Calculated properties

When P substituting for Sn in 1T-SnSe2 [P-3m1] (1 in 9) is calculated with r²SCAN+D3(BJ)-ATM (remark: doubtful), the total spin magnetic moment of the cell is 0.462 μB and the maximum atom-resolved spin moment is 0.069 μB.
When N substituting for O (site 1 of 4) in Cu4Ga3AlO8 [P-3m1] (12.5% N) is calculated with optPBE-vdW (remark: doubtful: the moment doesn't fit the electron count, so bands are partly filled on this k-mesh), the total spin magnetic moment of the cell is 0.868 μB and the maximum atom-resolved spin moment is 0.377 μB.
We ran DFT-PBEsol on a neutral vacancy on the Ba sublattice (V_Ba) (site 2 of 2) in monoclinic Ba2In2O5 (barium indate) [C2/c] (calculated in a cell of 36 atoms) (remark: doubtful: the moment doesn't fit the electron count, so bands are partly filled on this k-mesh) and found that its total spin magnetic moment of the cell is 1.875 μB and its maximum atom-resolved spin moment is 0.533 μB.
We ran r²SCAN+rVV10 on a Fe atom occupying a Pt lattice site (Fe_Pt) (14-fold site) in trigonal Pt3Ni4Ge4 [P3m1] (1/9 substitution) (remark: doubtful) and found that its total spin magnetic moment of the cell is 2.1 μB.